α-quartz SiO$_{2}$(0001) surface, 10.9 Å thick layer; PBE0@PBE; electron affinity: 3.70 eV; vs observed: SiO2 (phase not stated): electron affinity = 0.9 eV